[LDA] C₂₀H₁₂Cl₂N₄O₄ (Cc, monoclinic) (remark: doubtful): conduction-band effective mass = 7.44 mₑ
[r2SCAN] Pt4PdNi (Cmmm): formation energy per atom = 0.0 eV atom⁻¹
[HSEsol] AlIrO₄ (Pmmm, orthorhombic), Pmmm order with 0% unlike pairs (remark: doubtful: it includes the strain energy of another functional's geometry): energy relative to the ordered I41md structure = 124.3 meV atom⁻¹
[PBEsol] BaSiN₂ (I-42d, tetragonal) (remark: without LO-TO splitting): highest Γ-point phonon frequency = 966 cm^-1
[PET-OMAD-S (machine-learned potential)] SnAg₄La₅ (P4/mmm, tetragonal) (remark: doubtful: it relaxed to a cell whose proportions differ from the given one's by over 8%): V/N = 27 Å3/atom
[TM] Fe₆PtCo (P-6m2, hexagonal) (remark: not the ground state): magnetic moment = 2.3 μB per atom
[PET-OMat-S (machine-learned potential)] Ni₂Ru₃Mo₅ (Cm, monoclinic): V/N = 14 Å3/atom
[rVV10] C₁₀H₈N₂ (P2₁/c, monoclinic), +2% uniaxial strain along [001]: computed E_g (direct) = 3.013 eV
[PBEsol] LaLi₂RbCl₆ (R-3, rhombohedral): V/N = 30 Å3/atom
[LDA] Sn₃In₂Cu₃ (R-3m, rhombohedral): formation energy per atom = 0.2 eV atom⁻¹
[r2SCAN] Cu3TeF8 (C222): magnetic moment = 0.1 μB per atom
[HSE06] AlO (Imm2, orthorhombic): V/N = 15 Å3/atom
[r2SCAN] CeBiTe (P4/nmm), -3% biaxial strain in the (100) plane (remark: doubtful: the cells may be in different spin or electronic states, so their differences needn't come from the stated change): density of electronic states g(E) within roughly 0.2 eV on either side of the Fermi level = 1.783 states/eV per atom, spin polarization ratio near the Fermi energy = 87.46 %, largest local magnetic moment (spin contribution) = 0.820 μB
[HSE06] Ag₂B₂S₃Se (P1, triclinic), P1 order with 40% unlike pairs: formation energy per atom = -0.3 eV atom⁻¹
[PBEsol] Zr₂GeAs₃ (P-4m2, tetragonal): bulk modulus B = 120 GPa
[HSE06+D3] C₅₂H₄₆S₄ (P-1, triclinic): computed E_g (direct) = 2.673 eV
[v2-sregTM] Fe₃Pt₂Pd₃ (R-3m, rhombohedral) (remark: not the ground state): magnetic moment = 1.4 μB per atom
[HSE06] CuK₂Cl₃ (I4/mmm, tetragonal): V/N = 28 Å3/atom
[PBEsol] Sc2Ir2Zn (Immm): formation energy per atom = -0.8 eV atom⁻¹
[PBEsol] Ni₆PtFe₅ (Cmmm, orthorhombic): V/N = 11 Å3/atom
[HSE06] CdRb₂GeTe₄ (I-42m, tetragonal), on the lattice of Cs2CdGeTe4: computed E_g (direct) = 1.879 eV, directionally averaged hole effective mass (harmonic mean) = 0.803 mₑ
[SCAN] NaLaIn2I6 (R3), -4.5% uniaxial strain along [0001], other dimensions held: directionally averaged hole effective mass (harmonic mean) = 1.553 mₑ
[AFQMC] C₃H₁₂BN (R3m, rhombohedral): energy of cohesion = 3.819 eV atom⁻¹
[HSE06] Pt₄WMo (C2/m, monoclinic): density of electronic states g(E) within roughly 0.2 eV on either side of the Fermi level = 0.442 states/eV per atom